reaction CH3C(CH)C(CH2)CH3* + O* → CH3C(CH)C(CH)CH3* + OH* on the Ru(10-11) surface
functional: r2SCAN+rVV10//rev-vdW-DF2
remark: the same calculation in rev-vdW-DF2 missed its lab check
ETS − EIS, with the reactants adsorbed separately as the initial state: 1.37 eV

reaction CH2C(O)CHC(CH2)O* + O* → CH2C(O)CHC(CH)O* + OH* on the Mo(111) surface
functional: r2SCAN+rVV10//rev-vdW-DF2
remark: the same calculation in rev-vdW-DF2 missed its lab check
ETS − EIS, with the reactants adsorbed separately as the initial state: 1.48 eV